With r2SCAN, we obtain for cleavage along a (111) plane doped with N at Si sites in Si in Fd-3m, no. 227 (N coverage 1.95 atoms nm⁻² or 1 per 4 primitive 1×1 cells, no net cell charge, cleavage through a 2.36 Å interlayer gap) (remark: on a k-mesh that may miss the band edges) a theoretical band gap at a rigid opening of 0.25 Å of 0.00 eV, a theoretical band gap at a rigid opening of 0.45 Å of 0.00 eV, a theoretical band gap at a rigid opening of 0.49 Å of 0.00 eV, a theoretical band gap at a rigid opening of 0.65 Å of 0.00 eV, a theoretical band gap at a rigid opening of 0.9 Å of 0.00 eV and a theoretical band gap at a rigid opening of 1.4 Å of 0.15 eV. Calculations on an ordered alloy with indium at a site fraction x = 1/8 on the aluminum sublattice of AlN in P6_3mc, no. 186 (wurtzite phase, neutral Al7InN8 cell with P3m1 symmetry, sheared on the (10-10) plane in the [-12-10] direction, all other stresses relaxed to zero) with r2SCAN (remark: on a k-mesh that may miss the band edges) yield a theoretical E_LUMO − E_HOMO (shear strain = 0%, zero if carrier-doped by the guest) of 3.76 eV, a theoretical E_LUMO − E_HOMO (shear strain = 1.4%, zero if carrier-doped by the guest) of 3.72 eV, a theoretical E_LUMO − E_HOMO (shear strain = 3.5%, zero if carrier-doped by the guest) of 3.64 eV, a theoretical E_LUMO − E_HOMO (shear strain = 7%, zero if carrier-doped by the guest) of 3.50 eV, a theoretical E_LUMO − E_HOMO (shear strain = 10.5%, zero if carrier-doped by the guest) of 3.37 eV and a theoretical E_LUMO − E_HOMO (shear strain = 14%, zero if carrier-doped by the guest) of 3.24 eV.